First-principles data

- Ga2O3 in the amorphous state, O atom (bonded to 2 Ga; 3.78 Å from the defect) at an O vacancy (charge 0; the missing O was bonded to 3 Ga; nearest metals Ga at 1.4 Å, Ga at 1.7 Å, Ga at 2.5 Å, Ga at 3.3 Å and Ga at 3.4 Å): r²SCAN (remark: such values missed their lab check; a learned potential made the glass) ¹⁷O QCC (C_Q) 5.47 MHz, electric field gradient asymmetry parameter 0.77
- rutile TiO2 (P42/mnm), Ir on Ti's site, charge 0, spin 1/2, about C2h symmetry, nucleus: Ti with 6 O at 1.92 to 1.99 Å, 3.59 Å from the atom with the most spin, mean of 4 alike: DD-PBE0 on HSE06 geometries atomic spin population (Voronoi partitioning) 0.006 electrons
- alpha-alumina, Ni_Al, charge 0, spin 1/2, about C1 symmetry, nucleus: O with 3 Al at 1.84 to 1.94 Å and 1 Ni at 1.94 Å, 1.94 Å from the atom with the most spin: PBEsol on HSE06 geometries ¹⁷O A_iso -36.1 MHz, anisotropic part b of the ¹⁷O hyperfine interaction (A∥ = a_iso + 2b) -10.6 MHz, atomic spin population (Voronoi partitioning) 0.058 electrons
- In-Ga-O in the amorphous phase (In:Ga at. ratio 1:2), O atom (bonded to 2 In and 1 Ga at 1.89 to 2.10 Å), quenched, defect-free, sample ID 5: r2SCAN with semicore states (remark: such values missed their lab check; a learned potential made the glass) ¹⁷O QCC (C_Q) 4.98 MHz
- O(2×1)/W(110) with threefold-hollow adsorption at θ_O = 0.5, C atom (in C6H14N; bonded to H, N and 2 C; C-N 1.50 Å, C-C 1.53 to 1.54 Å) of the adsorbed product of the step SiH3(NiPr2) → SiH3* + NiPr2*, surface coverage 0.88 nm⁻²: r2SCAN on r2SCAN+rVV10 geometries (remark: the product may have lower forms) Bader atomic charge q(C) in the electronic ground state 0.35 e, Bader atomic charge q(C) in the core-hole final state, hole charge counted -0.70 e, gain in QTAIM electron population of the adsorbate due to the core hole (exaggerates the charge transfer) 0.56
- Ga-Zn-O in the amorphous phase (Ga:Zn at. ratio 1:2), Ga atom (bonded to 4 O; 3.33 Å from the defect) at an O vacancy (charge +2; the missing O was bonded to 1 Ga and 2 Zn; nearest metals Zn at 1.7 Å, Ga at 2.6 Å, Zn at 3.1 Å, Zn at 3.2 Å and Ga at 3.3 Å): LAK on r2SCAN geometries (remark: such values missed their lab check; a learned potential made the glass) quadrupole interaction constant C_Q of the ⁷¹Ga nucleus 18.3 MHz
- In-Ga-O in the amorphous phase (In:Ga at. ratio 2:1), In atom (bonded to 6 O at 2.06 to 2.36 Å), quenched, defect-free, sample ID 3: LAK on r2SCAN geometries (remark: such values missed their lab check, which had only other elements; a learned potential made the glass) nuclear quadrupole interaction constant C_Q(¹¹⁵In) 305 MHz
- ScPtGa (#62), (010) single crystal, in-plane transport perpendicular to [100], fully diffuse surface scattering (p = 0): r2SCAN + a Boltzmann size-effect model (remark: not checked against measurements; its bulk resistivity comes from a calculation that missed its lab check) resistivity of a 5 nm wide square wire at 295 K 81.9 μΩ·cm, resistivity of a 10 nm wide square wire at 295 K 61.5 μΩ·cm, resistivity of a 20 nm wide square wire at 295 K 51.1 μΩ·cm
- hydroxylated monoclinic-phase HfO2(-111) at 2.3 terminal plus 2.3 bridging OH per nm², reaction O-H* + GeBr4 → O-GeBr3* + HBr (first ligand exchange), A_cell = 1.31 nm²: HSE06-D3(BJ)//r2SCAN+rVV10 (remark: not checked against measurements) energy of reaction ΔEr at the most favourable site studied (reactants and products both separated) -0.83 eV
- Si(100) 2×1 with both atoms of every dimer bearing one Cl, etch step (*Si)2(*SiCl)SiCl + Cl(g) → (*Si)(*SiCl)SiCl2 + *Si• (Cl• breaking the Si-Si back bond; biaxially strained by +2%), 1.23 nm² slab cell: HSE06-D3(BJ)//r2SCAN+rVV10 with a CCSD(T) cluster correction (remark: this method missed its lab check on barriers; a barrierless path may exist; semilocal DFT tends to lower or remove radicals' barriers; the saddle may be that of another motion) Ea from the adsorbed state 0.07 eV, reverse barrier 1.33 eV
- reaction Ir(CH2CHCHCH2)(Cp)* → Ir(CH2CHCCH2)(Cp)* + H* on Ir(211) precovered with 7.7 CO per nm², slab cell with a surface area of 1.82 nm²: optB88-vdW//rev-vdW-DF2 (remark: the same calculation in rev-vdW-DF2 missed its lab check on clean surfaces' barriers) intrinsic activation energy of the surface step, from the adsorbed reactant 0.99 eV, energy of the activated complex relative to the reactant in the gas phase -1.96 eV
- non-crystalline In–Ga–Zn oxide with [In]:[Ga]:[Zn] = 4:1:1, In atom (neighbours O at 2.09, 2.09, 2.13, 2.15, 2.29 and 2.48 Å; nearest metal Zn at 2.98 Å; 3.23 Å from the defect) at interstitial H (charge +1; as a hydroxyl; nearest metals In at 2.7 Å, Zn at 2.7 Å, Zn at 2.8 Å, In at 2.8 Å and In at 2.9 Å): r²SCAN (remark: such values missed their lab check, which had only other elements; a learned potential made the glass) nuclear quadrupole interaction constant C_Q(¹¹⁵In) -176 MHz, electric field gradient asymmetry parameter 0.55
- bare Mo(110), ordered monolayer of the carboxylic acid C8H8O2 (R-COOH → RCOO* + ½ H2, R = benzyl), 4.09 molecules per nm², 2 per cell: rev-vdW-DF2 (remark: this kind of calculation missed its lab check; such tilts were far too large; a carboxylate has bent over, and binds through its carbon too) average tilt of the tails away from the perpendicular to the surface 29.5 degrees
- HZO (#7), Zn_Hf, polar orthorhombic phase, Hf and Zr in alternate (001) planes, charge -1, spin 1/2, about C1 symmetry, nucleus: Zn with 6 O at 2.09 to 2.26 Å, part of the defect, 2.09 Å from the atom with the most spin: HSE (remark: this charge is never the stable one; the sign means little, as η is near 1) quadrupole coupling constant of ⁶⁷Zn -10.0 MHz, asymmetry parameter η 0.93
- 2H-aluminum nitride, C_N–Si_Al, q = +1, S = 1/2, approximate Cs symmetry: r2SCAN on HSE06 geometries sum of Al atomic spin populations 0.11 electrons, sum of C atomic spin populations 0.59 electrons, sum of N atomic spin populations 0.30 electrons, sum of Si atomic spin populations 0.00 electrons
- WSi2 (I4/mmm), S trapped at a vacancy of Si, S next to 5 W and 9 Si, including the vacancy's formation, S taken from H2S with release of H2, removed Si referred to the pure element: r²SCAN (remark: not checked against measurements; vacancy energies converge slowly with the cell's size in this crystal) energy of solution ΔE_sol (ZPE not included) 2.30 eV, E_sol (with ZPE) 2.22 eV